BaAgAuGeS4 (space group C2, no. 5) / r2SCAN+rVV10 / electrons per atom (filled shells, Ge 4s) 1.2 / band centre from the valence band top (filled shells, Ge 4s) -11.37 eV / electrons per atom (filled shells, Ge 4p) 2.2 / electrons per atom (filled shells, S 3p) 4.8 / band centre from the valence band top (filled shells, S 3p) -3.85 eV
TiFeGe (titanium iron germanide) (space group I4/mmm, no. 139) / DFT (r2SCAN) / electrons per atom (filled shells, Ti 3d) 3.0 / band centre from the Fermi level (filled shells, Ti 3d) -1.74 eV / electrons per atom (filled shells, Fe 3d) 6.7 / band centre from the Fermi level (filled shells, Fe 3d) -2.76 eV / electrons per atom (filled shells, Ge 4s) 1.4 / band centre from the Fermi level (filled shells, Ge 4s) -9.35 eV
Rb3Cu2F7 (rubidium copper fluoride) (space group I4/mmm, no. 139) / r2SCAN+U / electrons per atom (filled shells, Rb 4p) 6.0 / band centre from the valence band top (filled shells, Rb 4p) -8.75 eV / electrons per atom (filled shells, Cu 3d) 9.1 / band centre from the valence band top (filled shells, Cu 3d) -3.60 eV / electrons per atom (filled shells, F 2p) 5.8 / band centre from the valence band top (filled shells, F 2p) -3.07 eV
YAu8Al4 intermetallic (space group I4/mmm, no. 139) / DFT (r2SCAN) / electrons per atom (filled shells, Y 4d) 2.1 / band centre from the Fermi level (filled shells, Y 4d) -3.28 eV / electrons per atom (filled shells, Au 5d) 9.6 / band centre from the Fermi level (filled shells, Au 5d) -5.21 eV / electrons per atom (filled shells, Al 3p) 2.6 / band centre from the Fermi level (filled shells, Al 3p) -4.45 eV